vdW-DF3-opt1 predicts that Te substituting for S (next to 6 Pb) in Pb3Sn2S2Se3 [R3m] (1 in 8) has a calculated maximum gap around the Fermi energy of 0.241 eV and a calculated E_LUMO − E_HOMO of 0.241 eV. PBEsol gives a (11-20) film of FeO2Pt (ca. 8 Å thick, in the ordered crystal's own setting, outermost Fe sites occupied by Cr) a net magnetization of 0.37 μB/atom. TASK gives C2GaHf3 [P63/mmc] an electronic density of states near the Fermi level (within about 0.4 eV) of 0.196 states/eV per atom. PBEsol+DMFT predicts that the GeNbPt (11-20) surface [P-6m2] (6.5-Å-thick slab) has a maximum long-time d-shell magnetic moment in the paramagnetic phase of 0.278 μ_B, a largest equal-time local magnetic moment of any d shell of 1.784 μ_B and a quasiparticle mass enhancement 1/Z of 1.139. PBEsol gives the Nb_{V} defect (next to 4 Mo, 4 Pd and 6 V) in Mo2PdV3 [P4/mmm] (1/12 substitution) a substitutional energy of 0.02 eV. rVV10 gives a sheet of Zr2VTe6 [C2/m] (1 layer) a work function φ of 5.15 eV. MACE-MPA-0 (machine-learned potential) predicts that the Co3Mn (0001) surface [R-3m] (9.9-Å-thick slab) has a surface formation energy of 2.07 J/m^2. PBEsol predicts that the Si_{As} defect (site 2 of 3) in As4Ca2CuPt3 [C222] (1/12 substitution) has an electronic density of states near the Fermi level (within about 0.4 eV) of 0.351 states/eV per atom. SevenNet-0 (machine-learned potential) predicts that the (11-20) surface of Ag4Cu3Al [R3m] (5.6 Å film) has a surface formation energy of 0.96 J/m^2. LDA gives CsUCuSe3 [Cmcm] an electronic density of states near the Fermi level (within about 0.4 eV) of 1.099 states/eV per atom, a degree of spin polarisation around E_F of 97.72 % and a maximum local spin moment of 1.860 μ_B. HSE06 predicts that the BiPt2Y2 (100) surface [P4/mbm] (11.8-Å-thick slab) has a work function φ of 3.35 eV. HSE06 gives the neutral v_{In} defect (site 4 of 4) in As3GaIn4Sb2 [Cm] (30-atom supercell) a calculated E_LUMO − E_HOMO of 0.000 eV. PBEsol predicts that the CN2Ti6 (001) surface [P42/mnm] (4.6-Å-thick slab) has an electronic density of states near the Fermi level (within about 0.2 eV) of 1.098 states/eV per atom. r2SCAN gives the Mn_{Cd} defect (next to 2 S, 1 Se and 1 Te) in Cd6S4SeTe [P1] (1/12 substitution) a substitutional energy of -0.41 eV. SevenNet-l3i5 (machine-learned potential) gives In3La2SSe5Y [P1] a formation energy from the elements of -1.34 eV per atom. HSE06 predicts that Pb substituting for Al (site 4 of 4) in Ta2NbAl9 [I4/mmm] (1 in 36) has a substitutional energy of 2.55 eV.